First-principles data

Calculations on a slab model of the orthorhombic Pca21 ZrO$_2$ (010) surface (free-standing, 6 cation layers) (polar axis c, with 2 HF taken up on each face per 27 Å² cell) with r2SCAN+rVV10 (remark: not checked against measurements) yield a polar displacement at the film center normalized to the bulk value (along the bulk polar direction) of 109 % and a modulus of the in-plane polar displacement u$_{IP}$ (cations relative to anions, slab centre) of 0.316 angstrom.